HSE06 gives the (100) surface of Pb4SnSSe4 [C2/m] (12.3 Å film) a surface energy σ of 0.3 J m-2.
r2SCAN gives the (100) surface of CsBi2F7 [Cmmm] (10.9 Å film) a surface energy σ of 0.3 J m-2.
PBEsol predicts that the (10-10) surface of V2Mo3Cr4 [P-3m1] (3.6 Å film) has a surface energy σ of 3.3 J m-2.
HSE06 predicts that the (10-10) surface of lithium hexafluoroantimonate(V) (LiSbF6) [R-3] (4.5 Å film) (remark: doubtful: it includes the strain energy of another functional's geometry) has a surface energy σ of 1.5 J m-2.
PBEsol predicts that the (110) surface of Sc3RuAg2 [P4/mmm] (9.2 Å film) has a surface energy σ of 1.5 J m-2.
r2SCAN predicts that the (010) surface of Cd6SSe5 [Cmmm] (16.8 Å film) has a surface energy σ of 0.3 J m-2.
MACE-MPA-0 (machine-learned potential) gives the (10-10) surface of ScIn2N3 [P-3m1] (11.3 Å film) a surface energy σ of 1.6 J m-2.
rev-vdW-DF2 gives the (100) surface of Ir3CuZn4 [I4/mmm] (10.5 Å film) (remark: doubtful: it includes the strain energy of another functional's geometry) a surface energy σ of 1.8 J m-2.
PBEsol predicts that the (100) surface of CuAuSn [I4/mmm] (4.1 Å film) has a surface energy σ of 1.0 J m-2.
LDA predicts that the (10-10) surface of Sc6PtTe2 [P-62m] (6.7 Å film) (remark: doubtful: it includes the strain energy of another functional's geometry) has a surface energy σ of 1.1 J m-2.
PBEsol gives the (11-20) surface of HfZr2TiN4 [P-6m2] (7.7 Å film) a surface energy σ of 2.8 J m-2.
LDA predicts that the (100) surface of TiPd3 [I4/mmm] (9.7 Å film) (remark: doubtful: it includes the strain energy of another functional's geometry) has a surface energy σ of 2.4 J m-2.
r2SCAN gives the (11-20) surface of InAl2NAs2 [P3m1] (5.8 Å film) a surface energy σ of 0.8 J m-2.
LDA predicts that the (010) surface of Pd5Se [C2/m] (6.5 Å film) (remark: doubtful: it includes the strain energy of another functional's geometry) has a surface energy σ of 1.5 J m-2.
vdW-DF-cx predicts that the (100) surface of NbNiSi [Pnma] (9.3 Å film) (remark: doubtful: it includes the strain energy of another functional's geometry) has a surface energy σ of 3.4 J m-2.
PBEsol gives the (100) surface of Mg5Pt3 [I4/mcm] (10.2 Å film) a surface energy σ of 1.4 J m-2.